Calculated properties

Sr$_2$Mg$_{15}$Zn$_2$ (R$\bar{3}$m); r²SCAN; bare plasma frequency ω$_{pl}$: 3.79 eV; √⟨v_F²⟩: 5.45 ×10⁵ m/s; ρ$_{0λ}$ product: 20.1 ×10⁻¹⁶ Ω m²; lowest Drude plasma frequency: 3.49 eV; ω$_p$,max: 4.33 eV; resistivity × MFP along the best axis: 15.6 ×10⁻¹⁶ Ω m²
Ti$_6$Si$_2$S (P$\bar{6}$2m); r²SCAN; bare plasma frequency ω$_{pl}$: 1.87 eV; √⟨v_F²⟩: 1.76 ×10⁵ m/s; ρ$_{0λ}$ product: 28.3 ×10⁻¹⁶ Ω m²; lowest Drude plasma frequency: 1.75 eV; ω$_p$,max: 2.10 eV; resistivity × MFP along the best axis: 25.8 ×10⁻¹⁶ Ω m²
Ce2Tc2Si2C (C2/m); r²SCAN; bare plasma frequency ω$_{pl}$: 1.82 eV; √⟨v_F²⟩: 1.80 ×10⁵ m/s; ρ$_{0λ}$ product: 31.9 ×10⁻¹⁶ Ω m²; lowest Drude plasma frequency: 1.08 eV; ω$_p$,max: 2.49 eV; resistivity × MFP along the best axis: 20.5 ×10⁻¹⁶ Ω m²
ScRhIrSn (I$\bar{4}$m2); r²SCAN; bare plasma frequency ω$_{pl}$: 5.06 eV; √⟨v_F²⟩: 8.35 ×10⁵ m/s; ρ$_{0λ}$ product: 16.1 ×10⁻¹⁶ Ω m²; lowest Drude plasma frequency: 2.38 eV; ω$_p$,max: 8.09 eV; resistivity × MFP along the best axis: 6.39 ×10⁻¹⁶ Ω m²